Simulation summary

Task: estimate the ωB97M-V//r2SCAN+rVV10 result for the reaction La* + 3 F* + 3 Hhfac(g) → La vacancy + La(hfac)3(g) + 3 HF(g) at a top La atom (originally bonded to 9 F) on LaF₃(0001) facet (A = 1.33 nm² per surface cell) (remark: r2SCAN+rVV10 missed its lab check on which materials etch).
Answer: total reaction energy per atom removed 5.05 eV

Q: What does ωB97M-V//r2SCAN+rVV10 give for the reaction Zn* + 2 F* + Sn(acac)2(g) → Zn vacancy + ZnF(acac)(g) + SnF(acac)(g) at a top Zn atom (originally bonded to 5 F) on ZnF₂(110) facet (A = 1.65 nm² per surface cell) (remark: r2SCAN+rVV10 missed its lab check on which materials etch)?
A: The total reaction energy per atom removed is 3.12 eV.

Task: estimate the r2SCAN+rVV10 result for the reaction Mg* + 2 Cl* + PMe3(g) → Mg vacancy + MgCl2(PMe3)(g) at a top Mg atom (originally bonded to 5 Cl) on MgCl2(10-14) (1.56 nm² cell) (remark: not checked against measurements).
Answer: total reaction energy per atom removed 2.19 eV

Q: What does RPBE//r2SCAN+rVV10 give for the reaction Zr* + 4 F* + 2 Ga(NMe2)3(g) → Zr vacancy + ZrF2(NMe2)2(g) + 2 GaF(NMe2)2(g) at a top Zr atom (originally bonded to 6 F) on β-ZrF4(100) (1.54 nm² cell) (remark: r2SCAN+rVV10 missed its lab check on which materials etch)?
A: The total reaction energy per atom removed is 1.31 eV.

Task: estimate the ωB97M-V//r2SCAN+rVV10 result for the etch reaction LaCl3(s) + 2 PMe3(g) → LaCl3(PMe3)2(g) of bulk solid phase of LaCl₃ (P63/m) (remark: only r2SCAN+rVV10 has a lab check's verdict).
Answer: total reaction energy per atom removed 1.57 eV

Task: estimate the HSE06-D3(BJ)//r2SCAN+rVV10 result for the etch reaction ScF3(s) + 2 PMe3(g) → ScF3(PMe3)2(g) of bulk ScF3 (Pm-3m) (remark: only r2SCAN+rVV10 has a lab check's verdict).
Answer: total reaction energy per atom removed 1.46 eV

Task: estimate the rev-vdW-DF2//r2SCAN+rVV10 result for the reaction Cd* + 2 F* + 2 CH4(g) → Cd vacancy + Cd(CH3)2(g) + 2 HF(g) at a top Cd atom (originally bonded to 7 F) on CdF₂(111) facet (A = 1.50 nm² per surface cell) (remark: r2SCAN+rVV10 missed its lab check on which materials etch).
Answer: total reaction energy per atom removed 5.14 eV

Task: estimate the HSE06-D3(BJ)//r2SCAN+rVV10 result for the etch reaction CaF2(s) + 2 CH4(g) → Ca(CH3)2(g) + 2 HF(g) of bulk solid phase of CaF₂ (Fm-3m) (remark: only r2SCAN+rVV10 has a lab check's verdict).
Answer: total reaction energy per atom removed 9.91 eV

Q: What does RPBE//r2SCAN+rVV10 give for the reaction Hf* + 4 F* + pyridine(g) → Hf vacancy + HfF4(py)(g) (py = pyridine) at a top Hf atom (originally bonded to already come out onto the surface, 6.3 Å from its site, and has 6 F) on HfO₂(1̄11) (monoclinic, fluorinated surface, 18.3 F/nm²) (for a reconstructed variant of the surface, lateral cell area 1.31 nm²) (remark: not checked against measurements; the surface has many rebuilt forms, and lower ones may exist; the surface is metastable, as it has a lower form)?
A: The total reaction energy per atom removed is 0.35 eV.

Task: estimate the RPBE//r2SCAN+rVV10 result for the etch reaction MnCl2(s) + Hacac(g) → MnCl(acac)(g) + HCl(g) of bulk solid phase of MnCl₂ (R-3m) (remark: only r2SCAN+rVV10 has a lab check's verdict).
Answer: total reaction energy per atom removed 0.90 eV

Q: What does RPBE//r2SCAN+rVV10 give for the reaction Mg* + 2 F* + Sn(acac)2(g) → Mg vacancy + MgF(acac)(g) + SnF(acac)(g) at a top Mg atom (originally bonded to 5 F) on MgF₂(110) facet (A = 1.58 nm² per surface cell) (remark: r2SCAN+rVV10 missed its lab check on which materials etch)?
A: The total reaction energy per atom removed is 3.11 eV.

Q: What does rev-vdW-DF2//r2SCAN+rVV10 give for the reaction Hf* + 4 F* + CH3COOH(g) → Hf vacancy + HfF3(CH3COO)(g) + HF(g) at a top Hf atom (originally bonded to 6 F) on HfF₄(100) facet (A = 1.52 nm² per surface cell) (remark: r2SCAN+rVV10 missed its lab check on which materials etch)?
A: The total reaction energy per atom removed is 2.82 eV.

Q: What does rev-vdW-DF2//r2SCAN+rVV10 give for the reaction In* + 3 F* + TMEDA(g) → In vacancy + InF3(TMEDA)(g) (TMEDA = tetramethylethylenediamine) at a top In atom (originally bonded to 6 F) on InF3(01-12) (1.17 nm² cell) (remark: not checked against measurements)?
A: The total reaction energy per atom removed is 2.08 eV.

Task: estimate the r2SCAN+rVV10 result for the reaction Li* + F* + CO(g) → Li vacancy + LiF(CO)(g) at a top Li atom (originally bonded to 5 F) on LiF(100) facet (A = 1.18 nm² per surface cell) (remark: not checked against measurements).
Answer: total reaction energy per atom removed 3.78 eV

Q: What does ωB97M-V//r2SCAN+rVV10 give for the reaction Al* + 3 F* + 3 SiBr4(g) → AlBr3(g) + 3 SiFBr3(g) at the added Al atom (originally bonded to 5 F) on α-AlF₃(011̄2) plus one AlF₃ unit (A = 1.92 nm² per surface cell) (remark: r2SCAN+rVV10 missed its lab check on which materials etch)?
A: The total reaction energy per atom removed is 2.37 eV.

Q: What does HSE06-D3(BJ)//r2SCAN+rVV10 give for the reaction Sn* + 4 F* + Hacac(g) → Sn vacancy + SnF3(acac)(g) + HF(g) at a top Sn atom (originally bonded to 5 O and 1 F) on surface-fluorinated rutile-type SnO₂(110) with an areal F density of 9.3 nm⁻² (A = 1.29 nm² per surface cell) (remark: r2SCAN+rVV10 missed its lab check on which materials etch; sensitive to the slab's thickness)?
A: The total reaction energy per atom removed is 5.27 eV.